Crystal & Space group & Case & Functional & Wavenumber below which vibrational modes carry 50% of the heat current [cm-1] & Wavenumber below which vibrational modes carry 90% of the heat current [cm-1] \\
\hline
LiBeN & #14 & evaluated at temperature T = 600 K & DFT-r2SCAN & 164 & 581 \\